Simulation summary

Co$_2$Sb$_3$ (No. 167), (10$\bar{1}$1) slab, 5.2 Å film by PBEsol → surface formation energy 1.1 J/m²
Ti$_4$Nb$_3$ (No. 139), (110) slab, 9.2 Å film by r²SCAN+D3(BJ) → surface formation energy 2.4 J/m²
Mg$_2$Pd (No. 140), (101) slab, 6.3 Å film by PBEsol → surface formation energy 1.1 J/m²
Na$_2$Li$_2$NpO$_5$ (No. 8), (010) slab, 9.0 Å film by r2SCAN (remark: doubtful: it includes the strain energy of another functional's geometry) → surface formation energy 0.6 J/m²
Mg$_6$AuGa (No. 139), (100) slab, 7.4 Å film by AM05 (remark: doubtful: it includes the strain energy of another functional's geometry) → surface formation energy 0.8 J/m²
TaRuAu (I4mm), (110) surface, 11.7 Å film by PBEsol → surface formation energy 2.1 J/m²
La$_3$Rh$_2$CuIn$_3$ (No. 189), (10$\bar{1}$0) slab, 6.5 Å film by PBEsol → surface formation energy 1.2 J/m²
LiCo$_6$Ge$_6$ (No. 191), (10$\bar{1}$1) slab, 7.5 Å film by MACE-MPA-0 (machine-learned potential) → surface formation energy 1.5 J/m²